Calculated properties

| crystal | case | theory | remark | V_bi at D = 0 (top electron barrier minus bottom) [V] |
|---|---|---|---|---|
| BaTiO3(001) thin-film capacitor (polar tetragonal P4mm phase) with Co-terminated CoAl(001) electrodes at zero bias (short circuit) | 16 cation planes thick, ending in TiO2 below and BaO above, CsCl-type CoAl strained to fit the film, abrupt single-domain model | PBEsol on r2SCAN+rVV10 geometries | not checked against measurements; carriers spilled into the film in r2SCAN+rVV10, so barriers and fields reflect a pinned band edge, not the interface; sensitive to spin; such voltages were far off in lab checks, mostly with the wrong sign | -0.06 |
| metal-ferroelectric-metal stack of (001)-oriented P4mm PbTiO3 and Pt(001) electrodes at zero bias | 17 cation planes thick, ending in PbO, fcc Pt strained to fit the film, abrupt single-domain model, with Sr in place of all the outermost cations at its top interface | RPBE on r2SCAN+rVV10 geometries | not checked against measurements; carriers spilled into the film in r2SCAN+rVV10, so barriers and fields reflect a pinned band edge, not the interface; such voltages were far off in lab checks, mostly with the wrong sign | -0.44 |